Simulation summary

[HSE06-D3(BJ)//r2SCAN+rVV10] amorphous SiO₂ with 4.1 OH/nm², reaction O-H* + O-Hf(C5H5)(NMe2)2* → (O)2Hf(C5H5)(NMe2)* + HNMe2 (later ligand exchange; following O-H* + HfCp(NMe2)3 → O-Hf(C5H5)(NMe2)2* + HNMe2; the grafted Hf is bonded to one O of the surface), surface supercell of 1.45 nm² (remark: r2SCAN+rVV10 missed its lab check on barriers; one patch of a glass that a learned potential made): activation barrier = 0.40 eV, reverse activation energy from the adsorbed products = 0.78 eV, overall activation energy, largest rise from any state to a later one, with desorption included = 0.53 eV
[r2SCAN+rVV10] stepped silicon (001)-(2×1) surface, rebonded SB edge structure, all other surface sites capped by H, reaction SiCl2(g) → SiCl2* (addition to dangling bonds; the Si atom bridges the two sites) at two neighbouring rebonded atoms at a step's foot (bare Si and bare Si), surface supercell of 4.73 nm² (remark: this method missed its lab check on barriers; no saddle was found; the barrier from the intact adsorbed state is unknown): barrier height with respect to the start of the path = 0.00 eV